Simulation summary

[DFT-HSE06] sapphire (Al2O3), As-for-Al substitution (AsAl), spin magnetic moments of 1 and 0 μB in charge states -3 and -4, respectively, metastable in charge state -3 (remark: one charge is never the lowest (negative U); an unsure charge correction): total mass-weighted distortion ΔQ (-3/-4) = 5.21 amu^½ Å, largest atomic displacement between the -3 and -4 charge states = 0.55 angstrom
[r2SCAN+rVV10] wurtzite-phase Al0.67Sc0.33N (0001) layer between two grounded Ti-terminated TiN (111) contacts, 8 cation planes thick, ordered alloy with zigzag chains of the rarer cation, rock-salt TiN strained to fit the film, abrupt single-domain model, with Nb in place of the metal of the electrode's first plane at its top interface, polarized toward the top interface, at the interface that the polarization points toward (remark: not checked against measurements; the electrode is strained by up to 5.6%): vertical distance between the outermost film cations and the electrode's surface plane = 2.69 angstrom, corrugation of the electrode plane nearest the film = 0.23 angstrom, σ_Bader (electrode half next to the interface) = -2.05 e/nm², avg. Bader charge, outermost film N = -2.23 e, Δz_max of the film's N beyond its outermost cations = -0.52 angstrom